Simulation summary

3C-silicon carbide, Sr substituting for C, N_defect = 1e20 cm^-3, charge state +4, free-carrier scattering omitted by PBEsol (partly with r²SCAN force constants) + T-matrix and Boltzmann transport (remark: the same calculation in r2SCAN missed its lab check on dopants that give free carriers; the defect's scattering is probably a little low; from a small supercell, whose images affect the defect strongly; rough, as an atom is too loosely held to be harmonic) -> mean phonon-defect scattering rate from the force-constant change alone (2 THz) 540 ns⁻¹, mean phonon-defect scattering rate from the force-constant change alone (3 THz) 7.6 ns⁻¹, mean phonon-defect scattering rate from the force-constant change alone (4 THz) 11 ns⁻¹, mean phonon-defect scattering rate from the force-constant change alone (6 THz) 50 ns⁻¹, mean phonon-defect scattering rate from the force-constant change alone (8 THz) 190 ns⁻¹, mean phonon-defect scattering rate from the force-constant change alone (12 THz) 200 ns⁻¹
tantalum (#229), Ag in solid solution by RPBE on r²SCAN geometries (remark: the same calculation in r2SCAN missed its lab check on differences between solutes) -> equilibrium activation energy of diffusion by vacancies, from its most stable site 3.64 eV
gas-phase dissociative electron attachment e⁻ + MoMe3 → MoMe2 + CH3⁻ by PBE0-D3(BJ)//ωB97X-D3(BJ) (remark: not checked against measurements) -> thermochemical threshold energy at 0 K 2.52 eV
CpH adsorbed on Si-terminated CoSi2(111) by rev-vdW-DF2 -> zero-point energy change on adsorption 0.05 eV, net Bader charge on the adsorbate -1.18 e, work function change on adsorption (one adsorbate per 1.12 nm²) -0.75 eV, highest harmonic wavenumber of the adsorbate 3068 cm-1